DFT results

When orthorhombic Hf1 O4 Pb1 in Cmmm (fixed HfSnO4 cell) is calculated with LDA, the theoretical band gap is 1.78 eV. We ran r²SCAN+rVV10 on Hf2S3 in R-3m and found that its volume is 20.1 Å³/atom. We ran vdW-DF2 on cubic Fe1 Ge1 Hf1 Ru1 in F-43m and found that its theoretical band gap is 0.00 eV. When tetragonal Ag1 K5 O2 Po1 in P4/mmm is calculated with r2SCAN, the static permittivity is 6.8. We ran PBEsol on tetragonal Ag2 Au1 In1 in P4/mmm and found that its volume is 18.1 Å³/atom. When cubic Al2 La1 Sc1 in Fm-3m is calculated with HSE06 (remark: doubtful: it includes the strain energy of another functional's geometry), the energy of formation is -0.42 eV/atom. When GeSi7 in Pmm2 (+3% uniaxial strain along [001]) is calculated with MACE-MPA-0 (machine-learned potential), the volume is 21.0 Å³/atom. We ran rVV10 on trigonal As1 P1 in P-3m1 (under an applied pressure of 2 GPa) and found that its density of states within about 0.2 eV of the Fermi level is 0.165 states/eV per atom and its mean Fermi velocity is 7.082 10⁵ m/s. When trigonal C3 Nb4 V2 in P-3m1 is calculated with BLYP (remark: doubtful), the density of states within about 0.2 eV of the Fermi level is 0.540 states/eV per atom. When tetragonal As1 Ca2 P1 Rb2 in P4mm is calculated with vdW-DF3-opt1, the volume is 32.6 Å³/atom. We ran PBEsol on cubic Al1 Cu2 Pd1 in F-43m and found that its energy of formation is -0.39 eV/atom. We ran LDA on trigonal In3 N2 P1 in P3m1 (under uniaxial strain of +1% in the [11-20] direction) and found that its density of states within about 0.4 eV of the Fermi level is 0.073 states/eV per atom. We ran PBEsol on TaVGa2 in Amm2 (+1.6% biaxial strain in the (001) plane, other dimensions held) and found that its lowest optical phonon at the zone centre (negative if imaginary) is 67.27 cm⁻¹. We ran PET-OMat-S (machine-learned potential) on monoclinic Hf1 N2 Zn2 Zr3 in Cm and found that its volume is 16.1 Å³/atom. When Ba4BiTe2Br in I4/mmm is calculated with SCAN+rVV10, the volume is 42.7 Å³/atom. We ran HISS on ThSi2-type YSi2 (under uniaxial strain of +1.5% in the [100] direction) and found that its density of states within about 0.2 eV of the Fermi level is 0.289 states/eV per atom, its energy relative to the unstrained cell is 0.617 meV/atom and its uniaxial stress, positive in tension is 0.595 GPa.